Calculated properties

a collision-limit estimate on ωB97M(2)//PBE0-D3(BJ) predicts that the gas-phase reaction AsMe2(OtBu) → AsMe2 + OtBu (remark: not checked against measurements) has a log10 of the upper-bound first-order rate constant (s⁻¹) in the high-pressure limit at 200 °C of -15.3, a log10 of the upper-bound first-order rate constant (s⁻¹) in the high-pressure limit at 300 °C of -9.3 and a log10 of the upper-bound first-order rate constant (s⁻¹) in the high-pressure limit at 400 °C of -5.0.
rev-vdW-DF2 predicts that the Si-terminated PtSi(011) slab with one Ta atom substituted for Si in its uppermost atomic plane (axes b < a < c, Ta relaxes off the site) (remark: this method missed its lab check on pure metals; a host atom moved far off its site) has a substitution energy E_sub (Ta on the Si site, elemental solid reference states) of 2.46 eV and a segregation energy E_seg with respect to the same type of site at a depth of 5.1 Å (negative if this site is favoured) of 0.59 eV.
transition-state theory on optB88-vdW//r2SCAN+rVV10 gives the reaction Mo(PhEt)2 → C16H19Mo* + H* (by C-H scission, on the surface's metal atoms; Mo(PhEt)2 = bis(ethylbenzene)molybdenum) at a full inhibitor layer of butanethiol (bound by BuSH → C4H9S* + ½ H2; 5.6 per nm²) on clean TiN (100) facet (1.78 nm² cell, gas at 10 Pa) (remark: not checked against measurements; a structure isn't fully relaxed; from a constrained structure, not a true saddle; its electronic state is in doubt; the final products' energy is unknown; the inhibitors move aside, over an unknown barrier; the reference layer relaxed to a lower form; with estimated vibrations) a log10(net TOF / s⁻¹) at 150 °C, without competing reactions of -45.7, a log10(net TOF / s⁻¹) at 250 °C, without competing reactions of -37.3 and a log10(net TOF / s⁻¹) at 350 °C, without competing reactions of -31.6.
rev-vdW-DF2 gives an antiparallel bilayer of HfS2 sliding from AbC AcB to AbC BaC stacking (at +4% biaxial strain, sites lettered from the bottom, anions in capitals) (remark: not checked against measurements; sensitive to the choice of valence shells) a shear DW energy (FK model) of 0.642 eV/nm, a γDW (tensile, Frenkel-Kontorova) of 0.954 eV/nm and a tensile soliton width (Frenkel-Kontorova model) of 6.78 nm.
rev-vdW-DF2 predicts that CHNH* → CH* + NH* on Ru(0001) (remark: this method missed its lab check) has an ETS − EIS, with the adsorbed reactant as initial state of 0.85 eV.
r2SCAN+rVV10//rev-vdW-DF2 gives NH₃ adlayer on the W(110) surface (1.14 nm² cell) (remark: at best metastable in rev-vdW-DF2; the program warned about an electronic state) an adsorption energy per adsorbate averaged over the adlayer, 8.8 per square nanometre, negative if bound of -0.63 eV.
r2SCAN+rVV10 gives bis(ethylbenzene)molybdenum adsorbed on a full inhibitor layer of (dimethylamino)trimethylsilane (bound by SiMe3(NMe2) → SiC5H14N* + ½ H2; 2.0 per nm²) on bare Mo(110) surface (1.54 nm² cell) a shortest H···H distance between the molecule and an inhibitor of 2.06 Å, a z(Mo, precursor) − z(top heavy atom, undisturbed layer) of 2.7 Å and a Q_Bader(adsorbate) of 0.01 e.
DFT (r2SCAN) predicts that the vacancy-F pair (Va_Si–F_C) in 4H-carborundum (4H polytype, charge -1, on the Si site with 4 C at 1.88 to 1.89 Å and the C site with 4 Si at 1.88 to 1.90 Å) (remark: such values missed their lab check; the frozen core may make Si's shifts 10 to 20% too large) has an initial-state chemical shift of the Si 2p binding energy with respect to the defect-free host, averaged over 2 atoms located 2.4 Å from the center of the defect of 0.99 eV, an initial-state ΔBE(Si 2p) vs. defect-free crystal (single atom at r = 2.7 Å from defect center) of 0.77 eV, an initial-state chemical shift of the Si 2p binding energy with respect to the defect-free host, averaged over 2 atoms located 3.2 Å from the center of the defect of -0.88 eV, an initial-state ΔBE(Si 2p) vs. defect-free crystal (single atom at r = 3.3 Å from defect center) of -0.91 eV, an initial-state ΔBE(Si 2p) vs. defect-free crystal (single atom at r = 3.9 Å from defect center) of -0.91 eV and an initial-state chemical shift of the Si 2p binding energy with respect to the defect-free host, averaged over 2 atoms located 4.0 Å from the center of the defect of -0.99 eV.
DFT (LDA) gives calcium-doped HfO₂, antipolar orthorhombic phase (Pbca), 3.12% of cation sites doped, 1.56% of oxygen sites vacant as compensation (clamped to the polar phase's (111) plane at +1% biaxial strain, in its own lowest orientation, one quasi-random Hf31CaO63 cell) (remark: not checked against measurements) a shortest pseudocubic lattice parameter of 4.987 Å, a pseudocubic lattice parameter bpc, with apc ≤ bpc ≤ cpc of 5.037 Å and a longest pseudocubic lattice constant of 5.208 Å.
DFT (r2SCAN) predicts that Hf-site Au (Au_Hf) in monoclinic hafnium(IV) oxide (net spin 0 μB at charge -3 and 1 μB at charge -4) (remark: it has rearranged away from the named sites; one charge is never the lowest (negative U); the host also self-traps holes; from an extrapolated curve; such barriers missed their lab check, and real ones can be far lower) has a non-radiative hole-capture barrier by Marcus theory, starting from charge state -4 of 1.30 eV.
ωB97M-V//ωB97X-D3(BJ) gives the gas-phase dissociative ionization e⁻ + Ni(CO)2(thf) → Ni(CO)(thf)⁺ + CO + 2 e⁻ (thf: tetrahydrofuran) (remark: not checked against measurements; far from the other functionals; the double hybrid and the other functionals disagree) a thermodynamic energy threshold E_thr at 0 K of 7.01 eV.
r2SCAN+rVV10 gives the reaction thiophene → C4H3S* + H* (by C-H scission) on bare Cu(111) surface (0.88 nm² cell) (remark: not checked against measurements) an annealed-surface reaction energy, separated reactants to adsorbed products of -0.59 eV.
optB88-vdW//rev-vdW-DF2 gives PF₃ adlayer on the Pt(111) surface (1.29 nm² cell) an adsorption energy per adsorbate averaged over the adlayer, 0.8 per square nanometre, negative if bound of -1.71 eV, an adsorption energy per adsorbate averaged over the adlayer, 1.6 per square nanometre, negative if bound of -1.72 eV, an adsorption energy per adsorbate averaged over the adlayer, 2.3 per square nanometre, negative if bound of -1.72 eV, an adsorption energy per adsorbate averaged over the adlayer, 3.1 per square nanometre, negative if bound of -1.71 eV, an adsorption energy per adsorbate averaged over the adlayer, 3.9 per square nanometre, negative if bound of -1.70 eV and an adsorption energy per adsorbate averaged over the adlayer, 4.7 per square nanometre, negative if bound of -1.65 eV.
r2SCAN with HSE06 band edges + a hydrogenic model with r2SCAN's band mass gives N-site S (S_N) in monoclinic YAl₃N₄ [Cm] (an ordered alloy, on the 2a site with 4 Al neighbours at a mean 2.02 Å) (remark: the host's gap may be too narrow; this method missed its lab check) a (+/0) CTL above the VBM of 3.67 eV and a donor ionization energy (+/0) of 0.04 eV.
ωB97X-D3(BJ) predicts that the transition state for gas-phase ligand exchange between TiI₄ and Al(C₂H₅)₃ to give Ti(C₂H₅)I₃ and Al(C₂H₅)₂I (singlet path, step 1 of 2) has an aluminum–iodine distance for the bond that the reaction forms of 2.80 Å and an Al-I Mayer bond order (bond formed by the reaction) of 0.31.
DFT (r2SCAN) gives a Ga atom (neighbours O at 1.92, 1.93, 2.01, 2.15 and 2.33 Å; H at 1.67 Å; nearest metal Ga at 2.83 Å; 1.67 Å from the defect) at an O vacancy holding one H (charge +1; as H on metal; the missing O was bonded to 1 In, 1 Ga and 2 Zn; nearest metals Ga at 1.9 Å, In at 2.2 Å, Zn at 2.3 Å, Zn at 2.5 Å and Zn at 3.6 Å) in a-InGaZnO₄ obtained at a quenching rate of 270 K ps⁻¹ (remark: such values missed their lab check; a learned potential made the glass; includes a lasting rearrangement of the glass) a C_Q(⁷¹Ga) of -18.1 MHz and an electric-field-gradient (EFG) asymmetry η of 0.34.
hybrid DFT (HSE06) predicts that the Hf interstitial (Hfᵢ) in diamond cubic elemental silicon [Fd3̄m] (net spin 3 μB at charge +1 and 2 μB at charge 0) (remark: the spin is unsure; from an extrapolated curve; such barriers missed their lab check, and real ones can be far lower) has a ΔEb for electron capture, q = +1 (classical, from potential energy curves along the configuration coordinate) of 0.20 eV.
r2SCAN-D4/SMD//B3LYP-D4 predicts that the rupture of the Si–N linkage of SiF₃–NHSiH₃ (a molecular model of silicon nitride) on reaction with the F⁻ ion in water (1 further explicit water, etchant at 1 mol/L, associative path) (remark: this method missed its lab check; another path, with a much lower barrier, may be taken instead; with so few waters the separated reactants lie too high, so the etchant seems too reactive; ωB97M-V's Si-N barriers are far below those from measured etch rates) has a Gibbs energy of activation at 25 °C taken as the largest increase from the reactants or any preceding minimum of 59.6 kJ mol⁻¹ and a log10(k_Eyring/s⁻¹) per bond at 25 °C with 1 mol/L etchant of 2.4.
DD-PBE0 on r2SCAN geometries gives Pb_i in amorphous Al₂O₃ (mean over cells' lowest sites) (remark: not checked against measurements; a learned potential made the glass) a (4+/2+) CTL above the VBM of 1.46 eV.
rev-vdW-DF2 gives IrH(PF₃)(a) → Ir(PF₃)(a) + H(a) on IrAl(110)-Al/Ir (remark: this method missed its lab check) an ETS − EIS, with the adsorbed reactant as initial state of 0.42 eV.
r2SCAN+rVV10 gives one CH4 molecule in OSG (SiCOH) with a Si-CH₂-Si to Si-O-Si ratio of 1:3 (Si₃₂C₁₆O₄₈H₃₂ cell) (at one cell's lowest site, centred 2.81 Å from the nearest atom of the undisturbed glass, closest contact H to H 2.49 Å, at rest) (remark: the glass is a bond-switching model) a guest harm. vib. freq. (highest, glass fixed) of 3120 1/cm, an ω_harm of the guest (2nd highest mode, fixed host) of 3110 1/cm, a 3rd highest harmonic frequency of the guest (host atoms fixed) of 3110 1/cm, a 4th highest harmonic frequency of the guest (host atoms fixed) of 2990 1/cm, a 5th highest harmonic frequency of the guest (host atoms fixed) of 1550 1/cm and a 6th highest harmonic frequency of the guest (host atoms fixed) of 1550 1/cm.
DFT-PBEsol predicts that the band of the bend of OH bonded to Si (mixed with the Si-O stretch of OH bonded to Si; one mode per cell) at the reacting site before the step O-H* + (O)2HfCl2* → (O)3HfCl* + HCl (earlier: HfCl4 binds at O-H and loses Cl as HCl, then the grafted group loses Cl as HCl to another O-H) on amorphous SiO₂ slab bearing 4.1 OH per square nanometer of surface (1.5 nm² cell) (remark: not checked against measurements; one small patch, and a learned potential made the glass; rough, from few k-points) has an infrared intensity per cell, sum of the two in-plane polarizations of 160 km/mol.
DD-RSH-CAM gives Ga-site In (In_Ga) in CuAu-I GaAlAs₂ (an ordered alloy) a closest indium–arsenic distance, charge state 0 of 2.59 Å and a distance of the In atom from the lattice site, charge 0 of 0.01 Å.
r2SCAN+rVV10 predicts that non-polar orthorhombic (Pbcn) ZrO2 with Sc on 6.25% of the cation sites and F on 3.12% of the anion sites (stress-free, one quasi-random Zr30Sc2O62F2 cell) has a mean atomic charge of Sc from Bader analysis of 2.15 e, a mean atomic charge of Zr from Bader analysis of 2.70 e, a mean atomic charge of O from Bader analysis of -1.35 e and a mean atomic charge of F from Bader analysis of -0.82 e.
DFT (r2SCAN) predicts that an O atom (bonded to 3 In and 1 Zn; 3.80 Å from the defect) at interstitial H (charge -1; as H on metal; nearest metals Zn at 1.7 Å, In at 2.0 Å, Ga at 2.7 Å, In at 3.2 Å and In at 3.3 Å) in amorphous indium gallium zinc oxide with an atomic ratio of In:Ga:Zn = 2:1:1 (remark: such values missed their lab check; a learned potential made the glass; usually not the lowest form at this charge) has a ¹⁷O QCC (C_Q) of -2.40 MHz and an electric-field-gradient (EFG) asymmetry η of 0.41.
r2SCAN+rVV10//rev-vdW-DF2 gives the formation of Cp_ads and H_ads from CpH_ads on the Al/Ni-terminated NiAl(110) slab (remark: not checked against measurements) a surface reaction energy ΔE, each adsorbate in its own cell of -0.38 eV.
ωB97M-V//ωB97X-D3(BJ) predicts that gas-phase fragmentation of the SiH₂(CO)⁻ anion to SiH(CO)⁻ and atomic hydrogen (remark: not checked against measurements) has an energy of dissociation at 0 K of 2.04 eV.
HSE06+rVV10 on r2SCAN+rVV10 geometries gives single Sn atom on unsupported 1H-phase MoS₂ monolayer with a pore left by removing one Mo and its full shell of six S (remark: the same calculation in r2SCAN+rVV10 missed its lab check; the empty opening is metastable) an adsorption energy at the most stable site, relative to the isolated atom (positive = bound) of 7.75 eV and an energy change from an adatom on the pristine sheet to the most stable site of -6.60 eV.
TASK on r2SCAN geometries predicts that Fd-3m Si_(1−x)Te_x with x = 1.56% (7.7×10²⁰ substitutional Te atoms per cm³) (periodic array of neutral dopants, at the undoped r2SCAN lattice, no spin-orbit coupling) (remark: not checked against measurements) has a ratio of free-electron concentration to dopant concentration of 2.
r2SCAN+rVV10 gives the reaction NH2(g) + H* → NH3(g) (abstraction by a radical) at a surface Ga atom on H-terminated GaN(0001) (H on three top atoms in four, 1.05 nm² cell) a Bader charge of the reacting Ga atom at the transition state of 1.52 e, a Bader charge of the reacting H atom at the transition state of -0.29 e and a Bader charge of the reacting N atom at the transition state of -0.98 e.
optB88-vdW//rev-vdW-DF2 gives CH₃* on the Mo/N-terminated β-Mo₂N(001) surface (remark: the same calculation in rev-vdW-DF2 missed its lab check on binding energies) a Gibbs adsorption energy within the harmonic approximation at 200 °C and 10 Pa of -1.00 eV, a Gibbs adsorption energy within the harmonic approximation at 300 °C and 10 Pa of -0.76 eV and a Gibbs adsorption energy within the harmonic approximation at 400 °C and 10 Pa of -0.52 eV.
r2SCAN+rVV10 predicts that wurtzite AlN with Mg on 16.7% of the cation sites and Ti on 16.7% of the cation sites ((0001) film at 0% biaxial strain, one quasi-random Al32Mg8Ti8N48 cell, single domain) (remark: this method missed its lab check) has an effective thin-film piezoelectric coefficient d33,f (substrate-clamped, along the surface normal) of 7.33 pm/V.